Calculated properties

| formula | space group | system | theory | remark | result |
|---|---|---|---|---|---|
| LiLuRhSb | F-43m | - | HSE06 hybrid DFT | - | enthalpy of formation -1.02 eV per atom |
| monoclinic Ba2FeCu3Ga10 intermetallic | Cm, #8 | at p = 10 GPa | DFT (PBEsol) | - | cell volume per atom 16.3 Å^3/atom |
| orthorhombic ScCl3 (scandium chloride) | Pmmn, #59 | - | r2SCAN+D3(BJ) | - | median photon energy of the optical transitions 7.758 eV |
| cubic MgScPdNi intermetallic | F-43m, #216 | - | PET-OMat-S (machine-learned potential) | - | wavenumber of the lowest-lying optical phonon at the Brillouin zone centre (negative if imaginary) 108.0 cm^-1 |
| orthorhombic C2N2 | Pbca, #61 | (001) biaxial strain, ε = -1% | HSE06+D3 | - | unit cell dimension a 6.082 Å; lattice parameter b 7.098 Å; c 6.398 Å; ρ 1.252 g/cm3; avg. NN distance r_NN 1.153 Å; shortest center-to-vertex distance in the N coordination polyhedron 1.153 Å |
| ZnPb2Sn2Te5 | R3m | - | vdW-DF-C09 | - | cell volume per atom 31.1 Å^3/atom |
| orthorhombic HMnOBr | Cmc21, #36 | - | SevenNet-l3i5 (machine-learned potential) | - | cell volume per atom 16.2 Å^3/atom |
| cubic BaSiH6 | Fm-3m, #225 | - | PET-MAD-S 1.6 (machine-learned potential) | - | enthalpy of formation -0.12 eV per atom |
| monoclinic Mg2Al intermetallic | P21/m, #11 | - | OFR2 | - | cell volume per atom 20.1 Å^3/atom |
| tetragonal IrAlO4 (iridium aluminum oxide) | I41md, #109 | at p = 10 GPa | DFT (PBEsol) | - | 589 nm refractive index 2.256 |
| cubic MgTiFe4 intermetallic | F-43m, #216 | ε = +1% along [111], all other strain components zero | DFT (PBEsol) | doubtful | avg. NN distance r_NN 2.494 Å; shortest center-to-vertex distance in the Mg coordination polyhedron 2.766 Å; maximum first-shell Mg–neighbour separation r_max 2.913 Å |
| orthorhombic ZrAu3 intermetallic | Pmmn, #59 | (010) biaxial strain, ε = -3% | DFT-LDA | - | N(E) within ~0.2 eV of E_F 0.490 states/eV per atom |
| tetragonal ScCrO4 (scandium chromium oxide) | I41/amd, #141 | relaxed from the Fddd structure | DFT (PBEsol) | - | cell volume per atom 11.5 Å^3/atom |
| Ga2Al2NAs3 | Cm | on the lattice of Ga2Al2NP3 | HSE12s | - | calculated lowest direct band-gap energy E_dir 0.343 eV |
| rhombohedral VRe3Te8 (vanadium rhenium telluride) | R-3m, #166 | at the lattice parameters of VMn3Te8 | HSE06 hybrid DFT | - | calculated band gap 0.00 eV |
| MnRhCoAl | F-43m | - | SevenNet-0 (machine-learned potential) | - | polycrystalline P-wave velocity 5.937 km s⁻¹; transverse sound velocity v_t of the polycrystalline aggregate 2.601 km s⁻¹; θ_D from elastic constants 372.2 K |